Computed values

| Compound | Space group | Case | Method | Remark | γ_surf [J/m²] |
|---|---|---|---|---|---|
| AgAlSe2 | R-3m | (11-20) surface, 3.7 Å film | DFT (LDA) | doubtful: it includes the strain energy of another functional's geometry | 0.26 |
| tetragonal MnFe3PtNi3(110) slab | P4mm | 5.5-Å-thick slab | WC | doubtful: it includes the strain energy of another functional's geometry | 2.61 |
| Heusler HfPd2Sn | Fm-3m | (110) surface, 6.9 Å film | DFT-HSE06 | doubtful: it includes the strain energy of another functional's geometry | 1.46 |
| CuIrS2 | C2/m | (100) surface, 17.5 Å film | DFT (LDA) | doubtful: it includes the strain energy of another functional's geometry | 1.09 |